Computed values

trigonal Pb3SnI8 [P3m1, #156] by HSE06@PBE → theoretical smallest direct gap 2.596 eV
tetragonal MnPbF6 [P4/mmm, #123] by LDA+U → density of states within about 0.2 eV of the Fermi level 0.138 states/eV per atom, spin polarisation near the Fermi level 36.47 %, largest spin moment on one atom 3.809 μB
orthorhombic FeNiAsCl [Pmm2, #25] by rev-vdW-DF2 (remark: not the ground state) → net moment 0.66 μB/atom
orthorhombic Ag5Cl3Br2 [Immm, #71] by PBEsol (remark: doubtful) → hole mass (harmonic mean over directions) 0.584 m_e
rhombohedral SrAl2NbO6 [R32, #155] by r²SCAN → theoretical band gap 0.00 eV
trigonal CaMg2Bi2 [P-3m1, #164] by HSE06@PBE → theoretical band gap 1.16 eV
anti-Ruddlesden-Popper Ca4P2O, at the lattice parameters of Ca4As2O by PBEsol → elastic constant C33 102.7 GPa, elastic constant C44 38.93 GPa, Poisson's ratio (Hill average) 0.192, longitudinal speed of sound in a polycrystal 6.594 km/s, transverse speed of sound in a polycrystal 4.074 km/s, elastic Debye temperature 475.8 K
triclinic LiGaMo2O8 [P-1, #2] by r²SCAN (remark: doubtful) → mean electron mass 4.70 m_e